## NiTi4O4(PO4)4 (#14)
r2SCAN+U results
m*_h,b: 2.5 m0
hole effective mass m_h* at 11° from [001]: 3.0 m0
hole effective mass at 11° from the a* axis: 12 m0

## InBr2Cl (#5)
r2SCAN+rVV10 results
m*_h (∥ [101]): 0.72 m0
m*_h,b: 3.2 m0
m*_h (∥ [10−1]): 8.0 m0